Task: estimate the r²SCAN+rVV10 result for SbAs2 [C2/m].
Answer: bulk modulus 40 GPa

Task: estimate the r²SCAN shifted to the HSE06 gap result for CaAg2P4O12 [P4/nbm].
Answer: refractive index at 589 nm (across c) 1.68 and refractive index at 589 nm (along c) 1.70

Task: estimate the DFT-r2SCAN result for SnPd₂SrP [No. 129].
Answer: mean Bader basin volume (Sr) 18.0 Å³, mean Bader basin volume (Pd) 20.6 Å³, mean Bader basin volume (Sn) 22.8 Å³ and mean Bader basin volume (P) 19.2 Å³

Q: What does DFT-r2SCAN give for ordered K₀.₅Na₀.₅VO₃ [No. 15]?
A: The electron mass (at 6° from the normal to the ab plane) is 8.5 m_e, the electron mass (along b) is 17 m_e and the electron mass (at 6° from a) is 38 m_e.

Q: What does DFT-r2SCAN give for NiMn₂Si [No. 216]?
A: The wavelength (dip in reflectance) is 630 nm and the reflectance (dip in reflectance) is 41 %.

Q: What does DFT-r2SCAN give for Al₃CuIrNiZr₃ [No. 174]?
A: The electrons per atom (filled shells, Cu 3d) is 9.6, the band centre from the Fermi level (filled shells, Cu 3d) is -3.54 eV, the electrons per atom (filled shells, Al 3p) is 2.4 and the band centre from the Fermi level (filled shells, Al 3p) is -3.02 eV.

Task: estimate the r²SCAN+rVV10 result for LaTlNaCl₅ [No. 15].
Answer: calculated band gap 4.55 eV

Q: What does DFT-r2SCAN give for Ti4ZnC2Sb [P-6m2]?
A: The width of hyperbolic range is 0.00 eV and the mean interband ε2 from 800 to 2500 nm is 46.

Q: What does r²SCAN+rVV10 give for C₄H₃KN₂O₂S [No. 13]?
A: The elastic constant (C46) is 2.4 GPa.

Task: estimate the DFT-r2SCAN result for RhAg₂KF₆ [No. 148].
Answer: field gradient Vzz (Rh) -0.57 ×10²¹ V/m², field gradient's asymmetry (Rh) 0.00, field gradient Vzz (F) 13.2 ×10²¹ V/m² and field gradient's asymmetry (F) 0.19

Q: What does DFT-r2SCAN give for Hf2SnC [R3m]?
A: The interband ε2 (3 eV) is 16 and the interband ε2 (5 eV) is 11.

Task: estimate the DFT-r2SCAN result for Y5Au [C2/m].
Answer: shear modulus 28.4 GPa, Young's modulus 70.6 GPa, Poisson ratio 0.24, density 5.89 g/cm³, hydrostatic bulk modulus 45.1 GPa and universal anisotropy index 0.44